DFT results

CuAu-type CuGaS₂ was studied in MS0, where its mean electron mass equals 0.17 m_e. Measurements on CuGaS2 (I-42d) find an electron mass of 0.13 m_e (phase-shift-difference).
Within PET-OMat-S (machine-learned potential), IrRhZnGa (F4̄3m) is found to have a longitudinal speed of sound in a polycrystal of 4.930 km/s, a transverse speed of sound in a polycrystal of 2.598 km/s and an elastic Debye temperature of 359.3 K.
Sn₄GeS₄Se₆ (P3m1) was studied in r²SCAN (remark: doubtful: it includes the strain energy of another functional's geometry), where its energy of formation equals -0.37 eV/atom.
HfTiMo₂N₂ (Pm) (+4.5% shear deformation between [001] and [010]) was studied in MS-PBEl, where its density of states within about 0.2 eV of the Fermi level equals 0.438 states/eV per atom, its energy relative to the unstrained cell equals 12.88 meV/atom and its shear stress equals 7.153 GPa.
NbWMoTe₆ (Cm) was studied in r2SCAN+rVV10, where its density of states within about 0.2 eV of the Fermi level equals 0.442 states/eV per atom.
Within PET-OMAD-S+D3(BJ) (machine-learned potential), V₂Se₃SH₂ (Cm) is found to have a volume of 13.1 Å³/atom.
Within WC, CaO (Pm-3m) (at 6 GPa) is found to have a hole mass (harmonic mean over directions) of 0.693 m_e.
Ti7Co (Im-3m) was studied in PET-OMat-S (machine-learned potential) (remark: without LO-TO splitting), where its top optical phonon equals 245 cm-1.
Within PET-MAD-S 1.6+D3(BJ) (machine-learned potential), Zr2SnS6 (P-3m1) is found to have a volume of 22.8 Å³/atom.
RbCrSe₂O₈ (P3̄) (two-up, one-down spin sequence) was studied in PBEsol+U, where its largest spin moment on one atom equals 2.441 μB and its energy relative to the parallel start equals -0.329 meV per Cr atom.
Within MACE-MPA-0 (machine-learned potential), Ni2Ge (P4/nmm) (+1% biaxial strain in the (001) plane) is found to have a volume of 12.6 Å³/atom.
Within r²SCAN, SrCoZnGa₂ (P4/mmm) is found to have a reflectance at 589 nm of 51.75 %, a refractive index at 589 nm of 4.519, an extinction coefficient at 589 nm of 2.647, a refractive index at 193 nm of 1.075 and an extinction coefficient at 193 nm of 1.938.